First-principles data

compound, symmetry, system, functional, remark, result
NaMnFeO4, Pc, -, r²SCAN+U, the magnetic order is undecided, net moment 0.29 μB per atom
InSiSe3, R-3, orbitals: In Se Si, r²SCAN+rVV10, -, theoretical excess of a free layer's least direct gap over its band gap 0.16 eV; depth of a free layer's highest filled level below the vacuum's 6.22 eV; step in the vacuum level across a free layer 0.00 eV; theoretical excess of a free layer's band gap over the crystal's 0.66 eV; net moment of a free layer 0 μB per nm²
Rb2DyCuSe3, P6_3/mmc, -, DFT-r2SCAN, -, energy of formation -1.50 eV per atom
dichlorine trioxide (Cl2O3), P2_12_12_1, -, r²SCAN+D4, -, density 2.24 g/cm³; energy above competing phases 227 meV/atom